DFT results

As measured, V2O5 (Pmmn) has a bulk modulus of 50 GPa. r2SCAN+U+rVV10 predicts that V2O5 [P21/m] (no spin) has a bulk modulus of 58 GPa. r²SCAN gives MgAl$_2$S$_4$ (magnesium thioaluminate) [Imma] a bulk modulus of 91 GPa. r²SCAN gives Rb10Cu2Cd3Sn3Sb2 [Cmcm] a bulk modulus of 15 GPa. r²SCAN predicts that SrMg$_2$Si$_2$O$_7$ [Cmcm] has a bulk modulus of 96 GPa. When HfS2 (P-3m1) is measured, the bulk modulus is 31.9 GPa. r2SCAN+rVV10 gives 1T-hafnium disulfide a bulk modulus of 39 GPa. r²SCAN predicts that wolframite-type scandium tantalate has a bulk modulus of 190 GPa. r2SCAN+rVV10 gives K$_2$Cu$_2$SeS [P-6m2] a bulk modulus of 46 GPa. r²SCAN gives ordered Hf$_{0.5}$Zr$_{0.5}$As [R-3m] a bulk modulus of 129 GPa. r²SCAN predicts that Ta4C3 [R3m] has a bulk modulus of 299 GPa. r²SCAN gives Mg$_2$Nb$_3$AlB$_{12}$ [P6/mmm] a bulk modulus of 210 GPa. r²SCAN predicts that SrMgZnSb2 [P3m1] has a bulk modulus of 44 GPa. GGA-PBEsol predicts that Sc$_2$ZrBC$_3$ [P4/mmm] has a bulk modulus of 177 GPa.